Calculated properties

## MgZnS2 [Pmc21], (010) surface, 20.3 Å film
r²SCAN results
surface energy: 0.6 J/m2

## Hf₂AsP [R3m, no. 160], (11-20) face, 5.5 Å thick film
mBEEF results
remark: doubtful: it includes the strain energy of another functional's geometry
surface energy: 1.6 J/m2

## Mg3YZn3 [P63/m], (0001) surface, 9.1 Å film
LDA results
remark: doubtful: it includes the strain energy of another functional's geometry
surface energy: 1.0 J/m2

## orthorhombic KCNS, (010) face, 9.9 Å thick film
LDA results
remark: doubtful: it includes the strain energy of another functional's geometry
surface energy: 0.3 J/m2